First-principles data

Formula & Theory & Least direct gap by QSGW [eV] \\
\hline
1T-platinum disulfide & QSGW & 1.58 \\